{"compound": "(011) monoclinic RhIrSi2 surface", "space_group": "P2_1/m, #11", "system": "slab: large", "method": "r²SCAN", "r2SCAN Ead(H2O) [eV]": -0.70, "r2SCAN Ead(NH3) [eV]": -1.16, "H2O adsorption energy minus NH3 adsorption energy with the r2SCAN meta-GGA functional [eV]": 0.46}
{"compound": "NiPt", "space_group": "Pm", "system": "(001) surface, slab: large", "method": "r²SCAN", "r2SCAN Ead(H2O) [eV]": -0.29}